Simulation summary

When thermally activated ALD of Ir on iridium (211) with an Ir(hexafluoroacetylacetonato)(CO)2 half-cycle followed by the SiH4 half-cycle (doses: 10 Pa for 2 s then 100 Pa for 10 s, with 5 s purges, hfac: hexafluoroacetylacetonate) is calculated with a mean-field microkinetic model on optB88-vdW//rev-vdW-DF2 (worse than guessing on published processes) (remark: this model missed its lab check; every site acts as a step edge in the model; the precursor already loosens a ligand as it lands; the model has no sink for the precursor's carbon, so any that stays limits growth; no growth of Ir, with solid Ir3Si4 favoured; that may be false, as this functional puts deposition too far uphill), the net areal density of Ir atoms added per cycle at 200 °C is 0.00 atoms/nm² and the net areal density of Ir atoms added per cycle at 300 °C is 0.00 atoms/nm².